Simulation summary

1. Li4Ca3Ge2N6 (C2/m): r2SCAN+rVV10 density 3.60 g/cm³, energy above competing phases -32 meV/atom, cohesive energy 4.21 eV/atom
2. Li2Ni2Ga2Ge (R3m): r²SCAN bulk modulus 84 GPa
3. SrBi7V8O32 (P1): r²SCAN volume 13.4 Å³ per atom
4. Tb2Ni2O7 (Fd-3m), ion: Cu, by: interstitial, directions: 1: a search for hops corrected in HSE06 (with a learned potential, which alone relaxed some or all structures) (remark: here with no correction for the supercell's size) migration barrier for interstitial Cu along the easiest path, by HSE06 2.36 eV
5. BaSrZrTiN4 (P4mm): r²SCAN density 5.31 g/cm³, energy above competing phases 35 meV/atom, cohesive energy 5.71 eV/atom
6. 4H-carborundum: r2SCAN+rVV10 bulk modulus 230 GPa [expt.: bulk modulus 220 GPa (4H, 300 K, adiabatic, from measured elastic constants)]
7. HfAsS (P4/nmm): r²SCAN energy of formation -1.14 eV per atom
8. HoErReB6 (Pbam): r2SCAN+rVV10 volume 10.6 Å³ per atom
9. NaAg3Ge2O6 (P63/mcm): r²SCAN net moment 0.00 μB per atom
10. ScCuSb (R3m): r²SCAN bulk modulus 90 GPa
11. ZnAl3SnAs5 (C222): r²SCAN bulk modulus 69 GPa
12. GeSi17C18 (Pm), (010) slab, against: Si: HSE06, as a correction to r2SCAN+rVV10 ionisation energy by HSE06 6.25 eV, electron affinity by HSE06 3.21 eV
13. beryllium monosulfide (R3m): HSE06+D3 volume 13.8 Å³ per atom
14. BaPbHf2O6 (R3), (11-23) slab: r²SCAN surface energy 1.32 J/m²
15. Th3SiC (Cmcm), interstitial He: r²SCAN (remark: in a cell of 20 atoms) binding energy of one added He atom -1.66 eV, volume that one added He atom takes up 8.5 Å³
16. KLa3NiPtTe3 (P-3m1): r2SCAN+rVV10 density 6.53 g/cm³, cohesive energy 4.96 eV/atom, states at Fermi level 0.438 per eV per atom
17. Mg8WO4(SO4)7 (Cmm2): r2SCAN0 density 3.46 g/cm³, energy above competing phases 19 meV/atom
18. CaYHf8C3N7 (R3m), (0001) surface: r²SCAN (remark: on the second side of (0001), with the saddle 0.64 eV below the gas) barrier to splitting gaseous NH3 in r2SCAN 0.00 eV
19. Ba23PbSb8(BO3)8 (P3m1): r²SCAN density 5.05 g/cm³, energy above competing phases 22 meV/atom, cohesive energy 5.41 eV/atom
20. Na2HgGeO4 (Pmn21): a fit to the RPA's screening (on r2SCAN's bands) inverse range of the screening 1.26 Å⁻¹
21. Sr2Ir5Ga2 (R-3m), (10-17) slab: r²SCAN surface energy 1.52 J/m²
22. YNb4S8 (P63/mmc), (0001) slab: r²SCAN adsorption energy of CO by r2SCAN -0.69 eV
23. Na3Ga3(TeO6)(AsO4)2 (P321): GGA-PBEsol shear modulus 30 GPa, Young's modulus 77 GPa
24. Ag8PbMg16CdGa6S32 (P-42m): HSE06 computed band gap with spin-orbit coupling 1.78 eV, density 3.45 g/cm³, energy above competing phases 28 meV/atom
25. Tl16SrLa15Ti15VO64 (P4mm): r2SCAN+U+rVV10 volume 14.8 Å³ per atom
26. NaSn2Sb2 (R-3m): r2SCAN+rVV10 density 5.54 g/cm³, cohesive energy 2.93 eV/atom, states at Fermi level 0.452 per eV per atom
27. Gd12Al16Hf3O48 (R-3): r²SCAN (remark: the magnetic order is undecided) largest atomic moment 6.87 μB, magnetisation 0.00 T, lead of parallel spins over the best other order 0.0 meV per magnetic atom
28. strontium thioaluminate (I422): an estimate of Ce³⁺'s light (r2SCAN+U ΔSCF and a learned potential's force constants, scaled to measurement) estimated energy of Ce³⁺'s 5d-4f emission 3.23 eV
29. Ca2CoNi3Si4 (P-4m2): r²SCAN density 4.70 g/cm³, energy above competing phases -1 meV/atom, cohesive energy 4.77 eV/atom, states at Fermi level 0.48 per eV per atom
30. Ca5Sb3 (P63/mcm): r²SCAN bulk modulus 39 GPa
31. Mn2GaO6 (Pnnm), neutral oxygen monovacancy: r²SCAN change of the net moment by a vacancy 0.53 μB
32. silicon(IV) sulfide (P42/nmc): GGA-PBEsol density 2.40 g/cm³, energy above competing phases 67 meV/atom [expt.: SiS2 (Ibam): density 2020 kg/m³ (298 K)]